a-SiO<sub>2</sub> (4.1 OH/nm²), surface Si atom (bonded to 3 O, and to C of the adsorbate; 1.2 Å below the adsorbate-free surface's top heavy atom) beside reacted C2H4 (inserted into a surface Si-O bond), adsorbate coverage of 0.69 per nm² | r2SCAN+rVV10 (remark: one small patch, and a learned potential made the glass; the surface is metastable, as it has a lower form; other products may be lower) | d<sub>min</sub>(Si–O): 1.61 Å | maximum Si–O bond length: 1.66 Å | Si–C(ads) bond length: 1.86 Å